First-principles data

Within r2SCAN+rVV10, triclinic C12H12Ho2N2O16 in P-1, no. 2 is found to have an electron mass (along b) of 2.9 m_e. SrGa2P2 in P63/mmc was studied in r²SCAN, where its electron mass (in the ab plane) equals 0.25 m_e and its electron mass (along c) equals 1.5 m_e. Within r²SCAN, CsCr3Se3 in P63/m is found to have an electron mass (in the ab plane) of 6.4 m_e and an electron mass (along c) of 0.42 m_e. Within r2SCAN+rVV10, C13H13BrO3S in P-1 is found to have an electron mass (at 12° from the normal to the ac plane) of 2.8 m_e, an electron mass (at 21° from [1−1−1]) of 9.7 m_e and an electron mass (at 5° from [101]) of 32 m_e. Within r2SCAN+rVV10, trigonal RbNaIrBr6 in P312, no. 149 is found to have an electron mass (in the ab plane) of 6.2 m_e and an electron mass (along c) of 12 m_e. Within r2SCAN+rVV10, trigonal Cs2NaGaCl6 in P-3m1, no. 164 is found to have an electron mass (in the ab plane) of 0.62 m_e and an electron mass (along c) of 1.9 m_e. Y3MnS6 in Cmc21 was studied in r²SCAN, where its electron mass (along c) equals 4.2 m_e, its electron mass (along a) equals 4.7 m_e and its electron mass (along b) equals 42 m_e. Within r2SCAN+rVV10, monoclinic Na4ThS4 in C2/m, no. 12 is found to have an electron mass (along b) of 0.69 m_e and an electron mass (along a) of 1.5 m_e. Within r²SCAN, monoclinic NaCu(SO4)F in C2/c, no. 15 is found to have an electron mass (at 2° from c) of 16 m_e and an electron mass (along b) of 49 m_e. KFe(SeO4)2 in C2/m was studied in r2SCAN+U, where its electron mass (along a) equals 4.4 m_e and its electron mass (along b) equals 10 m_e. Within r2SCAN+U+rVV10, triclinic CsNa2WBr8 in P-1, no. 2 is found to have an electron mass (at 4° from the normal to the bc plane) of 1.2 m_e, an electron mass (at 18° from the normal to the ab plane) of 4.0 m_e and an electron mass (at 17° from b) of 35 m_e. monoclinic CsAsS in C2/m, no. 12 was studied in r2SCAN+rVV10, where its electron mass (along b) equals 0.15 m_e, its electron mass (at 4° from [101]) equals 0.79 m_e and its electron mass (at 23° from [10−1]) equals 4.0 m_e.